DFT results

Crystal; Space group; System; Theory; Result
Hf3Mn2Pd; P4/mmm; (110) surface, 9.0 Å film; AM05; work function Φ 3.50 eV
AlCoSi; F-43m; -; r²SCAN; DOS near EF (about ±0.4 eV) 0.636 states/eV per atom